| crystal | space group | case | theory | remark | result |
|---|---|---|---|---|---|
| ReNaO4 | I4_1/a, tetragonal | at the lattice parameters of AgReO4 | r2SCAN | - | orientationally averaged effective hole mass (harmonic average) 3.036 m₀; G_VRH 15.19 GPa; Young's modulus E in the Hill approximation 39.11 GPa; second-order elastic constant C11 53.84 GPa; second-order elastic constant C12 11.66 GPa |
| ZnHgCdSe3 | C222_1, orthorhombic | - | Stillinger-Weber (force field) | - | vt (polycrystal) 1.960 km/s; θD from the mean sound velocity 220.0 K |
| Fe2AsI | - | sheet | PBE | doubtful | E_vac − EF 5.16 eV |
| Al4LuNa | Pm, monoclinic | - | PBEsol | - | mean atomic volume 20.0 Å³ per atom |
| LiNbO3 | P21/c | -2.25% uniaxial strain along [100], other dimensions held | PBEsol | - | elastic strain energy 1.704 meV/atom; uniaxial stress (+ tensile, − compressive) -2.020 GPa |
| HfS2 | - | sheet | HSEsol | - | E_vac − E_CBM 4.97 eV |
| Fe13Tm3B2 | P6/mmm, hexagonal | - | PBE | - | mean atomic volume 13.2 Å³ per atom |
| AlGaInSb3 | P3m1, trigonal | biaxially strained by +1.5% in the (0001) plane | PBE0 | - | computed energy gap 0.00 eV |
| Hf2Zr3C5 | R-3m | +0.5% biaxial strain in the (10-10) plane | PBE | - | unit-cell edge length a 3.311 Å; unit cell dimension c 40.78 Å; D_calc 8.855 g/cm³; mean nearest-neighbour distance 2.340 Å; shortest Hf–X distance (X in the first shell) 2.329 Å; d_max from Hf to its first coordination shell 2.342 Å |
| HfZrCl8 | P2 | +1% biaxial strain in the (001) plane | PET-OMAD-S+D3(BJ) (machine-learned potential) | - | mean atomic volume 25.9 Å³ per atom |
| cubic Laves phase Au2Na | - | - | PBEsol | - | D(E) averaged from about 0.2 eV below to about 0.2 eV above EF 0.228 states/eV per atom; G_VRH 32.33 GPa; Young's modulus E in the Hill approximation 86.39 GPa; second-order elastic constant C11 118.5 GPa; second-order elastic constant C12 72.53 GPa; second-order elastic constant C44 40.67 GPa |
| rock-salt MgS | Fm-3m | +1.8% shear strain between [001] and [110] | optB88-vdW | - | orientationally averaged effective hole mass (harmonic average) 0.538 m₀; elastic strain energy 1.008 meV/atom; shear stress σs 1.024 GPa |